According to HSE, a (100)-oriented slab of K2NaNbSe4 (potassium sodium niobium selenide) (~12 Å thick, indexed on the ordered crystal's axes, outermost Se replaced by Te) has a conduction band minimum below the vacuum level of 4.0 eV.
According to HSE, the (110) surface of Fr2Se (francium selenide) (space group Fm-3m) (t_film = 14.9 Å) has a conduction band minimum below the vacuum level of 1.6 eV.